BaSrSb4O12 (space group P2/m) by GGA-PBEsol → a 5.324 angstrom, cell length b 9.225 angstrom, c 5.592 angstrom, ρ_calc 5.466 g/cm^3, average nearest-neighbour interatomic distance 2.074 angstrom, lattice angle β of the conventional cell 90.06 °
BiSb3Te6, sheet by GGA-PBEsol → electron affinity χ 4.35 eV
orthorhombic Si₂N₂O (space group Cmc2₁) by r²SCAN (remark: doubtful: it includes the strain energy of another functional's geometry) → ΔEf -1.76 eV per atom; vs measured: formation enthalpy = -925 kJ/mol (sinoite, 298.15 K)
monoclinic Fe₃Co₂Pd₅ (space group C2/m), biaxial ε∥ = +0.8%, (100) plane by SevenNet-l3i5 (machine-learned potential) → V/N 13.8 Å^3/atom
SnSi4CGe4 (space group R3m) by r²SCAN → V/N 20.4 Å^3/atom
orthorhombic FeCoAs₂ (space group Pmn2₁), biaxial ε∥ = -2.4%, (001) plane by GGA-PBEsol (remark: doubtful) → average DOS within approximately ±0.2 eV of the Fermi level 0.335 states/eV per atom, strain energy 17.11 meV per atom
cubic Ca₃AsSb (space group Pm3̄m), ε_[110] = -1.2%, uniaxial by GGA-PBEsol → V/N 31.7 Å^3/atom
monoclinic SnGeSb₈Te₁₄ (space group P2/m) by LDA → ΔEf -0.13 eV per atom
monoclinic W₃MoS₂Te₆ (space group Pm) by rev-vdW-DF2 → ΔEf -0.31 eV per atom
rocksalt HoAs, biaxial ε∥ = +3%, (110) plane by GGA-PBE (remark: not the ground state; doubtful) → average DOS within approximately ±0.2 eV of the Fermi level 8.583 states/eV per atom, spin polarisation of the electronic states near the Fermi level -97.23 %
SnGeN2 (space group P-6m2) by rev-vdW-DF2 → V/N 15.9 Å^3/atom
hexagonal Zr₂AlN (space group P6₃/mmc), +2% biaxial (0001) strain at constant perpendicular cell length by GGA-PBEsol → average DOS within approximately ±0.2 eV of the Fermi level 0.399 states/eV per atom
rhombohedral Mg₂GeSiO₆ (space group R3), biaxial ε∥ = -2.4%, (0001) plane by HSE06@PBE → calculated lowest direct band-gap energy E_dir 7.065 eV
Ag2CuIn3Sn2 (space group Pm) by PBE+D3 (remark: doubtful: it includes the strain energy of another functional's geometry) → ΔEf 0.02 eV per atom
tetragonal Sc₃Si₂N₃O₄ (space group I4̄m2) by r²SCAN → a 3.496 angstrom, c 18.60 angstrom, ρ_calc 4.341 g/cm^3, average nearest-neighbour interatomic distance 1.914 angstrom
Ni3Cu3Sn2 (space group Amm2) by GGA-PBEsol → a 4.246 angstrom, cell length b 5.354 angstrom, c 9.192 angstrom, ρ_calc 9.603 g/cm^3, average nearest-neighbour interatomic distance 2.542 angstrom, minimum first-shell distance around Cu 2.472 angstrom
orthorhombic In₂Ga₂AlN₅ (space group C222) by PET-OMAD-S (machine-learned potential) → longitudinal wave speed cL in a polycrystal 6.542 km/s, aggregate shear-wave velocity VS 3.501 km/s, elastic Debye temperature θD 498.6 K
orthorhombic Sr₂CdWO₆ (space group Imm2) by r²SCAN → relative energy vs. the I4/m polymorph 51.97 meV per atom
cubic Mo₂Ni (space group Fm3̄m) by r²SCAN → average DOS within approximately ±0.2 eV of the Fermi level 1.195 states/eV per atom
CuPt-ordered InGaP₂, biaxial ε∥ = +1.5%, (0001) plane by GGA-PBE → effective mass of electrons 0.06 m_e; vs measured: InGaP2 (partially ordered, R3m): electron mass = 0.08 m_e (film, from linear shift of interface free-electron to acceptor line in GaAs/InGaP2 heterostructure, magneto-photoluminescence)
tetragonal GaAlBi₂ (space group P4̄m2) by WC (remark: doubtful) → C44 21.96 GPa, isotropic Poisson ratio (VRH) 0.309, longitudinal wave speed cL in a polycrystal 3.202 km/s, aggregate shear-wave velocity VS 1.683 km/s, elastic Debye temperature θD 176.8 K
ZrTe (space group P-6m2), -0.75% biaxial strain in the (0001) plane by r²SCAN+SOC (remark: doubtful) → average DOS within approximately ±0.2 eV of the Fermi level 0.129 states/eV per atom
WSSe, sheet, +0.75% biaxial strain in its plane by Stillinger-Weber (force field) → min. optical phonon freq. at Γ (imag. as negative) 201.1 cm⁻¹
orthorhombic WSi₂C₃ (space group Imm2) by SevenNet-l3i5 (machine-learned potential) → ΔEf 0.17 eV per atom